formula; system; method; remark; association energy for EF = Ev + Eg/2 (isolated defects minus complex) [eV]; association energy for n-type limit, EF = Ec (isolated defects minus complex) [eV]
m-hafnium(IV) oxide; nearest-neighbor Ti_Hf–Fᵢ pair; HSE06 hybrid DFT; "Ti_Hf–F_i can rearrange into a lower defect; F_i can rearrange into a lower defect"; 0.19; -0.14